Calculated properties

Pd-In compound PdIn2 (Fddd)
functional: r2SCAN+SOC
density of states N(E) averaged over approximately EF ± 0.4 eV: 0.336 states/eV per atom

yttrium scandium oxide YScO4 (Cm), yttrium-site calcium (CaY), site fraction 1/4
functional: DD-r2SCANH
calculated E_LUMO − E_HOMO: 0.000 eV
total spin magnetic moment of the cell: 1 μB
maximum atom-resolved spin moment: 0.152 μB